Calculations on the reaction RuO4 → RuO3* + O* at a full inhibitor layer of (dimethylamino)dimethyl(octyl)silane (bound by SiMe2(nOct)(NMe2) → SiC12H28N* + ½ H2; 1.3 per nm²) on bare copper(111) (surface cell area 1.48 nm², p = 10 Pa) with transition-state theory on r2SCAN+rVV10 (remark: not checked against measurements; with estimated vibrations) yield an activation energy for reaction out of the adsorbed state from the Arrhenius equation at 250 °C of 0.92 eV, a log10 of the attempt frequency for reaction from the adsorbed state in s⁻¹ at 250 °C of 13.2, a log10[k(250 °C)/s⁻¹] for the adsorbed precursor state reacting of 4.3, a lg(k$_{rev}$/s⁻¹), T = 250 °C of 11.5 and a log10 of the site-normalised forward rate (s⁻¹) at 250 °C, reverse step neglected of 4.0.